Computed values

- zinc-blende GaP, nickel interstitial: G₀W₀@r²SCAN + r²SCAN relaxation energies (remark: a lower state may be missing; less sure for a partly filled d or f shell; not converged with the cell's size; not checked against measurements) charge-state transition level (+1/0) referenced to the VBM 0.59 eV